{"formula": "BiSb3STe5", "sg": "Pm", "case": "+2.4% uniaxial strain along [001], other dimensions held", "xc": "r²SCAN+D3(BJ)", "lowest zone-centre optic mode frequency (negative when imaginary) [cm⁻¹]": 33.04}
{"formula": "MgHfZrPd", "sg": "P4mm, No. 99", "xc": "PBEsol", "lowest zone-centre optic mode frequency (negative when imaginary) [cm⁻¹]": 119.8, "ρab (phonon-limited, 300 K) [μΩ·cm]": 17.41, "phonon-limited electrical resistivity ρc at 300 K [μΩ·cm]": 21.96, "electron-phonon interaction constant lambda": 0.339, "mean free path of electrons at 300 K [nm]": 8.384}